Computed values

the aqueous oxidation of the Si-C bond of Si(OH)3-CH3 (a cluster model of a low-k organosilicate) by H2O2 with F⁻, 3 further explicit waters, etchant at 1 mol/L, its parts already together, multistep oxidation by ωB97M-V/SMD//B3LYP-D4 (remark: this method missed its lab check; probably too high, as this functional overestimates saddles with a long O-O bond) => gas-phase electronic contribution to ΔG‡ at 25 °C 57.2 kJ mol⁻¹, continuum solvation contribution to the Gibbs energy of activation at 25 °C 59.7 kJ mol⁻¹, zero-point correction to the Gibbs free energy barrier at 25 °C -0.8 kJ mol⁻¹, thermal enthalpy contribution to the Gibbs free energy of activation at 25 °C -0.1 kJ mol⁻¹, −TΔS‡ at 25 °C 50.7 kJ mol⁻¹
the aqueous oxidation of the Si-H bond of Si(OH)F2-H by H2O2, 3 further explicit waters, etchant at 1 mol/L, multistep oxidation by ωB97M-V/SMD//B3LYP-D4 (remark: this method missed its lab check) => gas-phase electronic contribution to ΔG‡ at 25 °C 50.4 kJ mol⁻¹, continuum solvation contribution to the Gibbs energy of activation at 25 °C -11.7 kJ mol⁻¹, zero-point correction to the Gibbs free energy barrier at 25 °C 3.2 kJ mol⁻¹, thermal enthalpy contribution to the Gibbs free energy of activation at 25 °C -2.9 kJ mol⁻¹, −TΔS‡ at 25 °C 56.0 kJ mol⁻¹
the aqueous cleavage of the Si-O bond of SiH2(OSiH3)-OSiH3 (a cluster model of hydrogen silsesquioxane) by HF2⁻, 3 further explicit waters, etchant at 1 mol/L, associative path by ωB97M-V/SMD//B3LYP-D4 (remark: this method missed its lab check) => gas-phase electronic contribution to ΔG‡ at 25 °C -53.8 kJ mol⁻¹, continuum solvation contribution to the Gibbs energy of activation at 25 °C 35.1 kJ mol⁻¹, zero-point correction to the Gibbs free energy barrier at 25 °C 9.7 kJ mol⁻¹, thermal enthalpy contribution to the Gibbs free energy of activation at 25 °C 1.5 kJ mol⁻¹, −TΔS‡ at 25 °C 51.3 kJ mol⁻¹
aqueous oxidation of the Si-Si bond of SiH2(OH)-Si(GeH3)3 (a cluster model of SiGe) by peracetic acid, 3 further explicit waters, etchant at 1 mol/L, multistep oxidation by ωB97M-V/SMD//B3LYP-D4 (remark: this method missed its lab check) => gas-phase electronic contribution to ΔG‡ at 25 °C 0.9 kJ mol⁻¹, continuum solvation contribution to the Gibbs energy of activation at 25 °C 7.6 kJ mol⁻¹, zero-point correction to the Gibbs free energy barrier at 25 °C 7.4 kJ mol⁻¹, thermal enthalpy contribution to the Gibbs free energy of activation at 25 °C -4.2 kJ mol⁻¹, −TΔS‡ at 25 °C 68.0 kJ mol⁻¹
the aqueous cleavage of the Si-O bond of Si(OH)2F-OSi(OH)3 (a cluster model of SiO2) by water (helped by H2SO4), 3 further explicit waters, etchant at 1 mol/L, its parts already together, associative path by ωB97M-V/SMD//B3LYP-D4 (remark: this method missed its lab check) => gas-phase electronic contribution to ΔG‡ at 25 °C -57.7 kJ mol⁻¹, continuum solvation contribution to the Gibbs energy of activation at 25 °C 47.1 kJ mol⁻¹, zero-point correction to the Gibbs free energy barrier at 25 °C 9.0 kJ mol⁻¹, thermal enthalpy contribution to the Gibbs free energy of activation at 25 °C -7.1 kJ mol⁻¹, −TΔS‡ at 25 °C 72.0 kJ mol⁻¹
aqueous SiH3-Cl + H2O reaction (Si–Cl cleavage assisted by HF), 3 further explicit waters, etchant at 1 mol/L, associative path by ωB97M-V/SMD//B3LYP-D4 (remark: this method missed its lab check) => gas-phase electronic contribution to ΔG‡ at 25 °C 45.5 kJ mol⁻¹, continuum solvation contribution to the Gibbs energy of activation at 25 °C -57.4 kJ mol⁻¹, zero-point correction to the Gibbs free energy barrier at 25 °C -2.6 kJ mol⁻¹, thermal enthalpy contribution to the Gibbs free energy of activation at 25 °C -1.3 kJ mol⁻¹, −TΔS‡ at 25 °C 48.3 kJ mol⁻¹
Al–N bond cleavage in Al(OH)2(H2O)-NHAl(OH)2(H2O) (a cluster model of AlN) by OH⁻ in aqueous solution, 3 further explicit waters, etchant at 1 mol/L, hydrolysis by ωB97M-V/SMD//B3LYP-D4 (remark: this method missed its lab check; the metal has fewer neighbors than in many solids, so may react far more easily than its film; the metal may hold too few waters; ωB97M-V's barriers on metals are below measured ones; forms with a further bridge, which can be much lower, were left out) => gas-phase electronic contribution to ΔG‡ at 25 °C 24.0 kJ mol⁻¹, continuum solvation contribution to the Gibbs energy of activation at 25 °C 30.6 kJ mol⁻¹, zero-point correction to the Gibbs free energy barrier at 25 °C -7.8 kJ mol⁻¹, thermal enthalpy contribution to the Gibbs free energy of activation at 25 °C -1.8 kJ mol⁻¹, −TΔS‡ at 25 °C 4.6 kJ mol⁻¹
tin silicate model compound Si(OH)3-OSn(OH)3 undergoing Si–O cleavage by HF combined with H3O⁺ in aqueous medium, 3 further explicit waters, etchant at 1 mol/L, its parts already together, associative path by ωB97M-V/SMD//B3LYP-D4 (remark: this method missed its lab check; the metal has fewer neighbors than in many solids, so may react far more easily than its film; the metal may hold too few waters; forms with a further bridge, which can be much lower, were left out) => gas-phase electronic contribution to ΔG‡ at 25 °C 39.4 kJ mol⁻¹, continuum solvation contribution to the Gibbs energy of activation at 25 °C -9.7 kJ mol⁻¹, zero-point correction to the Gibbs free energy barrier at 25 °C 7.7 kJ mol⁻¹, thermal enthalpy contribution to the Gibbs free energy of activation at 25 °C -5.0 kJ mol⁻¹, −TΔS‡ at 25 °C 11.4 kJ mol⁻¹
the aqueous cleavage of the Si-C bond of Si(OH)3-CH2OH (a cluster model of a low-k film, as made or after a plasma) by F⁻, 3 further explicit waters, etchant at 1 mol/L, associative path by ωB97M-V/SMD//B3LYP-D4 (remark: this method missed its lab check) => gas-phase electronic contribution to ΔG‡ at 25 °C -21.0 kJ mol⁻¹, continuum solvation contribution to the Gibbs energy of activation at 25 °C 87.6 kJ mol⁻¹, zero-point correction to the Gibbs free energy barrier at 25 °C 10.2 kJ mol⁻¹, thermal enthalpy contribution to the Gibbs free energy of activation at 25 °C -6.7 kJ mol⁻¹, −TΔS‡ at 25 °C 69.3 kJ mol⁻¹
SiF3-SnH3 + H2O2 reaction in water (Si–Sn bond oxidation, cluster model of SiGeSn), 3 further explicit waters, etchant at 1 mol/L, multistep oxidation by ωB97M-V/SMD//B3LYP-D4 (remark: this method missed its lab check) => gas-phase electronic contribution to ΔG‡ at 25 °C 7.4 kJ mol⁻¹, continuum solvation contribution to the Gibbs energy of activation at 25 °C 4.2 kJ mol⁻¹, zero-point correction to the Gibbs free energy barrier at 25 °C 4.0 kJ mol⁻¹, thermal enthalpy contribution to the Gibbs free energy of activation at 25 °C -2.6 kJ mol⁻¹, −TΔS‡ at 25 °C 59.0 kJ mol⁻¹
the aqueous cleavage of the Si-O bond of Si(OSi(OH)3)F2-OSi(OH)3 (a cluster model of SiO2) by water, 3 further explicit waters, in pure water, associative path by ωB97M-V/SMD//B3LYP-D4 (remark: this method missed its lab check) => gas-phase electronic contribution to ΔG‡ at 25 °C 48.8 kJ mol⁻¹, continuum solvation contribution to the Gibbs energy of activation at 25 °C -66.3 kJ mol⁻¹, zero-point correction to the Gibbs free energy barrier at 25 °C 3.7 kJ mol⁻¹, thermal enthalpy contribution to the Gibbs free energy of activation at 25 °C -4.4 kJ mol⁻¹, −TΔS‡ at 25 °C 56.8 kJ mol⁻¹
wet-chemical oxidation of silicon by an aqueous HF/H2O2 mixture as modeled at the Si-Si bond of the Si(SiH3)F2-SiH3 cluster, 3 further explicit waters, etchant at 1 mol/L, its parts already together, multistep oxidation by ωB97M-V/SMD//B3LYP-D4 (remark: this method missed its lab check) => gas-phase electronic contribution to ΔG‡ at 25 °C 5.3 kJ mol⁻¹, continuum solvation contribution to the Gibbs energy of activation at 25 °C 8.4 kJ mol⁻¹, zero-point correction to the Gibbs free energy barrier at 25 °C 0.4 kJ mol⁻¹, thermal enthalpy contribution to the Gibbs free energy of activation at 25 °C -1.3 kJ mol⁻¹, −TΔS‡ at 25 °C 56.2 kJ mol⁻¹